Calculated properties

La₂Cr₃Si₄ in P2₁/c, No. 14 was studied in r2SCAN, where its N_5d(EF) of La in states/(eV·La atom) equals 0.43, its N_4f(EF) of La in states/(eV·La atom) equals 0.069, its N_3d(EF) of Cr in states/(eV·Cr atom) equals 0.43 and its N_3p(EF) of Si in states/(eV·Si atom) equals 0.21. Ni₆AlB₂ in Immm, No. 71 was studied in r2SCAN, where its N_3d(EF) of Ni in states/(eV·Ni atom) equals 0.46, its N_3p(EF) of Al in states/(eV·Al atom) equals 0.18 and its N_2p(EF) of B in states/(eV·B atom) equals 0.21. Within r2SCAN, WIr₂ in Cmcm, No. 63 is found to have a N_5d(EF) of W in states/(eV·W atom) of 0.70 and a N_5d(EF) of Ir in states/(eV·Ir atom) of 0.47. Within r2SCAN, SrMg3Ni in Pm-3m is found to have a N_4d(EF) of Sr in states/(eV·Sr atom) of 0.89 and a N_3d(EF) of Ni in states/(eV·Ni atom) of 0.46.